Computed values

gas-phase dissociative ionization e⁻ + HfCl3(NHMe) → HfCl3⁺ + NHMe + 2 e⁻ by PBE0-D3(BJ)//ωB97X-D3(BJ) (remark: not checked against measurements) -> thermochemical threshold energy at 0 K 12.05 eV
the gas-phase ion-pair formation e⁻ + Hhfac → hfac⁺ (rearranged) + H⁻ + e⁻, parent molecule: hexafluoroacetylacetone (enol), hfac: the neutral radical of the hexafluoroacetylacetonato ligand by B2GP-PLYP-D3(BJ)//ωB97X-D3(BJ) (remark: not checked against measurements) -> thermochemical threshold energy at 0 K 13.71 eV
the gas-phase ion-pair formation e⁻ + Mo(C6H6) → Mo⁻ + C6H6⁺ + e⁻ by PBE0-D3(BJ)//ωB97X-D3(BJ) (remark: not checked against measurements) -> thermochemical threshold energy at 0 K 9.65 eV
dissociative ionization of gaseous PCl2(NCO) by electron impact to give PCl2 + NCO⁺ + 2 e⁻ by r2SCAN-D4//ωB97X-D3(BJ) (remark: not checked against measurements) -> thermochemical threshold energy at 0 K 15.15 eV
the gas-phase ion-pair formation e⁻ + TiCl3(SMe) → TiCl3⁻ + SMe⁺ + e⁻ by CCSD(T)//ωB97X-D3(BJ) (remark: not checked against measurements; a large triples correction) -> thermochemical threshold energy at 0 K 10.13 eV
dissociative ionization of gaseous ScCl by electron impact to form Sc⁺ + Cl + 2 e⁻ by ωB97M-V//ωB97X-D3(BJ) (remark: not checked against measurements; a ground state's spin is unsure; spin-contaminated) -> thermochemical threshold energy at 0 K 10.99 eV
gas-phase dissociative electron attachment e⁻ + HfCpF2 → HfF2 + Cp⁻ by ωB97M-V//ωB97X-D3(BJ) (remark: not checked against measurements; the spin-orbit correction may lower a closed shell slightly too much) -> thermochemical threshold energy at 0 K 2.46 eV
SH⁻ + CH2CH2SH fragmentation channel in DEA to gaseous HSCH2CH2SH, parent molecule: 1,2-ethanedithiol by ωB97M-V//ωB97X-D3(BJ) (remark: not checked against measurements) -> thermochemical threshold energy at 0 K 0.88 eV
the gas-phase dissociative electron attachment e⁻ + GeCl2(OEt) → GeCl2 + OEt⁻ by PBE0-D3(BJ)//ωB97X-D3(BJ) (remark: not checked against measurements) -> thermochemical threshold energy at 0 K 0.16 eV
I⁻ + SiHFI⁺ ion-pair channel of gas-phase SiHFI2 under electron impact by B2GP-PLYP-D3(BJ)//ωB97X-D3(BJ) (remark: not checked against measurements) -> thermochemical threshold energy at 0 K 7.90 eV
dissociative electron attachment to gas-phase Co(CO)3(NO) producing Co(CO)3⁻ and NO by r2SCAN-D4//ωB97X-D3(BJ) (remark: not checked against measurements; the double hybrid and the other functionals disagree) -> thermochemical threshold energy at 0 K 0.51 eV
dissociative (e,2e) reaction of gas-phase CFCl2I leading to neutral CFClI and the Cl⁺ ion by PBE0-D3(BJ)//ωB97X-D3(BJ) -> thermochemical threshold energy at 0 K 16.03 eV
gas-phase dissociative ionization e⁻ + HfCl2(OEt) → HfCl2 + OEt⁺ (rearranged) + 2 e⁻ by r2SCAN-D4//ωB97X-D3(BJ) (remark: not checked against measurements) -> thermochemical threshold energy at 0 K 11.74 eV
F⁻ + BiF⁺ ion-pair channel of gas-phase BiF2 under electron impact by CCSD(T)//ωB97X-D3(BJ) (remark: not checked against measurements) -> thermochemical threshold energy at 0 K 8.78 eV
gas-phase dissociative ionization e⁻ + MoCp(allyl)(CO)2 → MoCp(allyl)(CO)⁺ + CO + 2 e⁻ by r2SCAN-D4//ωB97X-D3(BJ) (remark: not checked against measurements) -> thermochemical threshold energy at 0 K 8.61 eV
Cr⁻ + OH channel in DEA to Cr(OH) in the gas phase by B2GP-PLYP-D3(BJ)//ωB97X-D3(BJ) (remark: not checked against measurements) -> thermochemical threshold energy at 0 K 3.08 eV
the gas-phase dissociative electron attachment e⁻ + IrHF2 → IrF2 + H⁻ by CCSD(T)//ωB97X-D3(BJ) (remark: not checked against measurements) -> thermochemical threshold energy at 0 K 2.10 eV
gas-phase ion-pair formation e⁻ + WCp(CO)(NO) → W(CO)(NO)⁺ + Cp⁻ + e⁻ by B2GP-PLYP-D3(BJ)//ωB97X-D3(BJ) (remark: not checked against measurements; the double hybrid and the other functionals disagree; a ground state's spin is unsure) -> thermochemical threshold energy at 0 K 11.60 eV
gas-phase dissociative ionization e⁻ + SiI(NMe2)3 → Si(NMe2)3 + I⁺ + 2 e⁻ by PBE0-D3(BJ)//ωB97X-D3(BJ) (remark: not checked against measurements) -> thermochemical threshold energy at 0 K 13.91 eV
the gas-phase ion-pair formation e⁻ + Si(vinyl)3 → Si(vinyl)2⁺ + C2H3⁻ + e⁻ by CCSD(T)//ωB97X-D3(BJ) (remark: not checked against measurements) -> thermochemical threshold energy at 0 K 10.06 eV
reaction CFBr2I(g) + e⁻ → CFBrI⁺(g) + Br(g) + 2e⁻ by PBE0-D3(BJ)//ωB97X-D3(BJ) -> thermochemical threshold energy at 0 K 10.25 eV
gas-phase dissociative electron attachment e⁻ + Rh(CO)(CNMe) → Rh(CO) + CNMe⁻ (as loosely held pieces), CNMe: methyl isocyanide by PBE0-D3(BJ)//ωB97X-D3(BJ) (remark: not checked against measurements) -> thermochemical threshold energy at 0 K 2.19 eV
reaction BI2(g) + e⁻ → BI⁺(g) + I(g) + 2e⁻ by B2GP-PLYP-D3(BJ)//ωB97X-D3(BJ) (remark: not checked against measurements) -> thermochemical threshold energy at 0 K 11.29 eV
gas-phase dissociative ionization e⁻ + GaMe(NHMe) → GaMe + NHMe⁺ (rearranged) + 2 e⁻ by B2GP-PLYP-D3(BJ)//ωB97X-D3(BJ) (remark: not checked against measurements) -> thermochemical threshold energy at 0 K 7.82 eV
gas-phase dissociative electron attachment e⁻ + HfCl2(NMe2)2 → HfCl2(NMe2)⁻ + NMe2 by r2SCAN-D4//ωB97X-D3(BJ) (remark: not checked against measurements) -> thermochemical threshold energy at 0 K 3.29 eV
gas-phase dissociative electron attachment e⁻ + Se(NH2)(NEtMe) → Se(NEtMe) + NH2⁻ by B2GP-PLYP-D3(BJ)//ωB97X-D3(BJ) (remark: not checked against measurements) -> thermochemical threshold energy at 0 K 1.47 eV
F⁻ + WCl2⁺ ion-pair channel of gas-phase WFCl2 under electron impact by PBE0-D3(BJ)//ωB97X-D3(BJ) (remark: not checked against measurements) -> thermochemical threshold energy at 0 K 10.42 eV
dissociative ionization of gaseous PH(SiH3) by electron impact to give rearranged P(SiH3)⁺, neutral H and 2 outgoing electrons by CCSD(T)//ωB97X-D3(BJ) (remark: not checked against measurements) -> thermochemical threshold energy at 0 K 11.31 eV
the gas-phase dissociative ionization e⁻ + AgCl(NH3) → AgCl + NH3⁺ + 2 e⁻ by r2SCAN-D4//ωB97X-D3(BJ) (remark: not checked against measurements) -> thermochemical threshold energy at 0 K 11.29 eV
dissociative electron attachment to gas-phase ClF3 yielding F⁻ and ClF2 by CCSD(T)//ωB97X-D3(BJ) (remark: not checked against measurements) -> thermochemical threshold energy at 0 K -1.39 eV
dissociative attachment of an electron to an isolated Hf(NCO) molecule yielding NCO⁻ and atomic Hf by CCSD(T)//ωB97X-D3(BJ) (remark: not checked against measurements; an atom's spin-orbit lowering may be too small) -> thermochemical threshold energy at 0 K 1.74 eV
the gas-phase dissociative electron attachment e⁻ + BrCN → CN + Br⁻, parent molecule: cyanogen bromide by B2GP-PLYP-D3(BJ)//ωB97X-D3(BJ) (remark: not checked against measurements) -> thermochemical threshold energy at 0 K 0.65 eV